First-principles data

Formula, Space group, Case, Theory, Remark, Result
a 5-layer stack of MoS2 in AbA BcB CaC AcA CbC stacking, -, "sites lettered from the bottom, anions in capitals", r2SCAN+rVV10, not checked against measurements, CBM energy at the K point referenced to the top-surface vacuum level -4.551 eV; fraction of the CBM state localized on layer 1 from the bottom 100 %; fraction of the CBM state localized on layer 2 from the bottom 0.00 %; fraction of the CBM state localized on layer 3 from the bottom 0.00 %; fraction of the CBM state localized on layer 4 from the bottom 0.00 %; fraction of the CBM state localized on layer 5 from the bottom 0.00 %
"hydroxylated m-HfO2(-111) (2.3 terminal OH nm⁻², 2.3 bridging OH nm⁻²)", -, "reaction O-H* + SiMe3(OEt) → O-SiMe3* + EtOH (first ligand exchange), 1.31 nm² slab cell", r2SCAN+rVV10, not checked against measurements; other bonds change too, "reaction energy from separated reactants to separated products -0.30 eV; ΔE_rxn from the separated reactants to the adsorbed products, prior to desorption -1.27 eV; ΔE_des of the gaseous product 0.97 eV"
InGaZnO4 quenched into the amorphous state at 3 K ps⁻¹, -, "O atom (bonded to 1 In, 1 Ga and 1 Zn; 3.18 Å from the defect) at an O vacancy holding two H (charge +2; as one H on metal and a hydroxyl; the missing O was bonded to 3 In and 1 Zn; nearest metals In at 2.1 Å, In at 2.1 Å, In at 2.6 Å, Zn at 2.7 Å and Ga at 3.2 Å)", HSE06 on r2SCAN geometries, such values missed their lab check; a learned potential made the glass, nuclear quadrupole coupling constant C_Q of ¹⁷O 4.55 MHz
the gas-phase dissociation MgMe2⁻ → MgMe + CH3⁻, -, -, ωB97M-V//ωB97X-D3(BJ), not checked against measurements; the ion is at best metastable, 0 K dissociation energy 2.71 eV
wurtzite ZnO, P63mc, "vacancy of Zn, charge -1, spin 1/2, about Cs symmetry, nucleus: Zn with 4 O at 1.96 to 1.98 Å, 4.82 Å from the atom with the most spin, mean of 2 alike", r2SCAN on HSE06 geometries, the isotropic part lacks core polarization, isotropic part of the zinc-67 hyperfine coupling -3.45 MHz; ⁶⁷Zn anisotropic hyperfine constant b (A∥ = a + 2b) 0.41 MHz
the gas-phase reaction CHCF → CHC + F, -, -, ωB97M-V//PBE0-D3(BJ), not checked against measurements, enthalpy of reaction at 298 K 558.9 kJ mol⁻¹
hydroxylated α-quartz SiO2(0001) with 9.7 geminal silanols per nm², -, "etch step (*O)2Si(OH)2 + HF(g) → (*O)2SiF(OH) + H2O(g) (HF replacing OH), lateral cell area of 1.44 nm²", RPBE//r2SCAN+rVV10, not checked against measurements, "adsorption energy of the reactant in the initial state, negative when bound -0.29 eV; reaction energy from the separated reactants to the separated products -0.16 eV; E_rxn at the best site found, isolated reactants to isolated products -0.20 eV; ΔE_rxn (separated reactants → adsorbed products, before desorption) -0.41 eV; energy change on desorption of the gaseous product 0.25 eV"
"ZnMe2 adsorbed on Si0.5Ge0.5(100)-(2×1), with one H on each dimer atom", -, "coverage 0.82 per nm², reacted: split into ZnCH3 (on Ge) and CH3 (on Si), 1 Zn-C bond opened", ωB97M-V//r2SCAN+rVV10, not checked against measurements; one random arrangement of the alloy; other products may be lower, "ΔE_ads, reactive, from the gas phase (exothermic < 0) -0.83 eV"
the second intermediate in the aqueous cleavage of the Si-Ge bond of Si(GeH3)3-GeH3 (a cluster model of SiGe) by HF2⁻, -, "3 further explicit waters, etchant at 1 mol/L, associative path; at this point: with the bond broken and a new group on the center", B3LYP-D4/C-PCM, -, internuclear distance of the scissile Si–Ge bond to the leaving group 3.828 Å; length of the new Si-F bond 1.680 Å; angle of the new bond relative to the bond to the leaving group 176 °
hydrogen-free a-SiOC containing 9 at.% carbon (Si42C10O64 cell), -, "reaction Si-C + NH3 → Si-NH2 + H-C of one molecule with one Si-C bond, for a representative 1.97 Å bond between the Si under attack (bound to 3 O, 1 C) and the leaving-group C (bound to 4 Si, at 100°, 110° and 111° to the bond)", transition-state theory on r2SCAN+rVV10, "not checked against measurements; the glass is a bond-switching model; other bonds change too; may be several orders of magnitude too high; includes the molecule's move from another atom, where it may react more easily; rough, as the saddle's unstable mode wasn't resolved; no tunnelling or back reaction", "log10(k/s⁻¹) at 25 °C, with the molecule already next to the bond -20.6"
MoOBr(ads) on Mo(111), -, -, RPBE//rev-vdW-DF2, the same calculation in rev-vdW-DF2 missed its lab check on binding energies, "ΔG_ads (harmonic approximation, 200 °C, 10 Pa) -4.10 eV; ΔG_ads (harmonic approximation, 300 °C, 10 Pa) -3.81 eV; ΔG_ads (harmonic approximation, 400 °C, 10 Pa) -3.51 eV"
isolated neutral W–Ir atom pair, -, "lowest electronic state found, head-on collision, vs. center-of-mass energy", scalar-relativistic r2SCAN, not checked against measurements, r_min at 300 eV 0.990 Å; r_min at 1000 eV 0.765 Å; r_min at 3000 eV 0.582 Å
nickel monoaluminide (NiAl), No. 221, "free-standing 1.29 nm thick (100) film, 9 atomic layers, Al-terminated on both sides, ordered O adlayer of 6.1 atoms/nm² on the top surface, T = 300 K, transport along [010]", r2SCAN, not checked against measurements, Sharvin conductance per unit width with E_F shifted by -0.2 eV 13.4 G₀/nm; Sharvin conductance per unit width with E_F shifted by -0.1 eV 13.9 G₀/nm; Sharvin conductance per unit width with E_F shifted by +0.1 eV 13.9 G₀/nm; Sharvin conductance per unit width with E_F shifted by +0.2 eV 14.2 G₀/nm
wurtzite Al0.75Sc0.25N with Y on 16.7% of the cation sites, -, "(0001) film at -2% biaxial strain, one quasi-random Al28Sc12Y8N48 cell", r2SCAN+rVV10, -, volumetric mass density 3.824 g/cm3; effective polar optical phonon frequency in the plane normal to c 574 cm^-1; effective polar phonon frequency for E ∥ c 477 cm^-1
gas-phase dissociation BMe2(AsH3) → BMe2 + AsH3, -, -, ωB97M-V//ωB97X-D3(BJ), not checked against measurements; the neutral has a lower form, dissociation energy at 0 K 0.43 eV
a bilayer of α-In2Se3-type Ga2S3 (fourfold side down) on α-In2Se3-type Ga2S3 (fourfold side up) midway between AcBbA BcCaB and AcBbA CaAbC stacking, -, "sites lettered from the bottom, anions in capitals", rev-vdW-DF2, not checked against measurements; sensitive to the choice of valence shells, ΔE_stack vs. AcBbA BcCaB 14.10 meV per unit cell; vdW gap d_vdW (atomic plane to atomic plane) 3.246 Å